Calculated properties

amorphous SiO2 slab with an areal density of 4.1 OH per nm², etch step (*O)SiF3 + H2O(g) → *OH + SiF3(OH)(g) (H2O breaking the last Si-O back bond; once the site has reacted with 1 HF), initial first coordination shell of one Si: F at 1.56, 1.57, 1.57 Å and O at 1.59 Å, in-plane cell area 1.45 nm² by HSE06-D3(BJ)//r2SCAN+rVV10 (remark: not checked against measurements; one patch of a glass that a learned potential made; one site of one small amorphous model; the surface is metastable, as it has a lower form) → adsorption energy E_ads prior to reaction, with negative values for exothermic adsorption -0.78 eV, reaction energy from the separated reactants to the separated products 0.32 eV, minimum ΔE_rxn over the sites sampled (separated reactants → separated products) 0.21 eV, energy of the adsorbed product state with respect to the separated reactants -0.64 eV, energy to desorb the gaseous product 0.97 eV